According to PET-OMat-S (machine-learned potential), monoclinic CsRbPdSe2 [C2/m, No. 12] (C2/m-type order, 43% pairs of dissimilar atoms) has an energy relative to the C2/m order with 71% unlike pairs of -2.267 meV/atom.